| formula | space group | system | method | remark | DOS within ~0.4 eV of E$_{F}$ [states/eV per atom] |
|---|---|---|---|---|---|
| SrPdAu4 | P-6m2 | neutral Pd-on-Au antisite (8-fold site), 36-atom cell | HISS | doubtful | 0.182 |
| orthorhombic Ti$_{3}$SnN | Cmcm, no. 63 | neutral vacant Sn site (Va$_{Sn}$), 30-atom supercell | PBEsol | - | 0.706 |
| monoclinic Ti$_{3}$Bi | C2/c, no. 15 | Hf replacing Ti (Hf$_{Ti}$) (10-fold site), sublattice concentration 1/24 | r2SCAN | - | 0.991 |
| monoclinic Sc$_{6}$PtSe$_{5}$ | C2/m, no. 12 | neutral vacant Se site (Va$_{Se}$) (site 3 of 3), 36-atom supercell | r2SCAN | - | 0.502 |